Calculated properties

With r2SCAN+rVV10, we obtain for La4ZrAs5 (space group I4) a distance between the nearest zirconium and arsenic atoms of 2.82 angstrom and a distance between the nearest lanthanum and arsenic atoms of 2.99 angstrom.

Calculations on CaFe2O4 (space group Pmmn) with r2SCAN+U yield a distance between the nearest iron and oxygen atoms of 1.97 angstrom and a distance between the nearest calcium and oxygen atoms of 2.30 angstrom.

Calculations on ordered CsI0.375Br0.625 (space group R-3m, rhombohedral) with r2SCAN+rVV10 yield a distance between the nearest cesium and bromine atoms of 3.61 angstrom and a distance between the nearest cesium and iodine atoms of 3.79 angstrom.

With r2SCAN+U+rVV10, we obtain for RbKCuBr4 (space group P21/m, monoclinic) a distance between the nearest copper and bromine atoms of 2.35 angstrom, a distance between the nearest potassium and bromine atoms of 3.23 angstrom and a distance between the nearest rubidium and bromine atoms of 3.42 angstrom.

With DFT (r2SCAN), we obtain for NbRh6Pt2 (space group C2/m) a Rh–Rh nearest-neighbor distance of 2.65 angstrom, a distance between the nearest rhodium and platinum atoms of 2.70 angstrom and a distance between the nearest niobium and rhodium atoms of 2.71 angstrom.

Calculations on CaScS2 (space group R-3m, rhombohedral) with DFT (r2SCAN) yield a distance between the nearest scandium and sulfur atoms of 2.64 angstrom and a distance between the nearest calcium and sulfur atoms of 2.78 angstrom.

Calculations on Mg5Zn (space group Cm, monoclinic) with DFT (r2SCAN) yield a distance between the nearest magnesium and zinc atoms of 2.90 angstrom and a Mg–Mg nearest-neighbor distance of 2.97 angstrom.

With r2SCAN+rVV10, we obtain for KB5O7(OH)2·H2O (space group P21/c, monoclinic) a distance between the nearest hydrogen and oxygen atoms of 0.98 angstrom, a distance between the nearest boron and oxygen atoms of 1.35 angstrom and a distance between the nearest potassium and oxygen atoms of 2.72 angstrom.

Calculations on CaLaGe3 (space group Cmcm, orthorhombic) with DFT (r2SCAN) yield a Ge–Ge nearest-neighbor distance of 2.51 angstrom, a distance between the nearest calcium and germanium atoms of 3.06 angstrom and a distance between the nearest lanthanum and germanium atoms of 3.27 angstrom.

Calculations on Na2Cu2PuSe4 (space group C2/m) with DFT (r2SCAN) yield a distance between the nearest copper and selenium atoms of 2.45 angstrom, a distance between the nearest plutonium and selenium atoms of 2.84 angstrom and a distance between the nearest sodium and selenium atoms of 3.02 angstrom.

Calculations on RbKLiAlF6 (space group R-3m, rhombohedral) with DFT (r2SCAN) yield a distance between the nearest aluminum and fluorine atoms of 1.80 angstrom, a distance between the nearest lithium and fluorine atoms of 2.00 angstrom, a distance between the nearest rubidium and fluorine atoms of 2.81 angstrom and a distance between the nearest potassium and fluorine atoms of 2.82 angstrom.

Calculations on MnNbS4 (space group C2/m, monoclinic) with r2SCAN+rVV10 yield a distance between the nearest manganese and sulfur atoms of 2.37 angstrom and a distance between the nearest niobium and sulfur atoms of 2.43 angstrom.